Computed values

BaCr₂O₅ (space group Pmmn), +4.5% uniaxial deformation along [001] by PBEsol+DMFT => largest lasting moment of a d shell in the paramagnet 1.922 μB, largest instantaneous moment of a d shell 2.288 μB
CoPtCuAl5 (space group P4mm) by PBEsol+DMFT => largest lasting moment of a d shell in the paramagnet 0.283 μB, largest instantaneous moment of a d shell 1.296 μB, mass enhancement of the quasiparticles 1.275
Co₂Ga₂IrMn₂Pd (space group P4̄m2), -1.2% equibiaxial strain in (001) by PBEsol+DMFT => largest lasting moment of a d shell in the paramagnet 3.658 μB, largest instantaneous moment of a d shell 3.802 μB
Co₂CuPt₂ (space group Imm2) by PBEsol+DMFT => largest lasting moment of a d shell in the paramagnet 1.265 μB, largest instantaneous moment of a d shell 1.767 μB, mass enhancement of the quasiparticles 2.795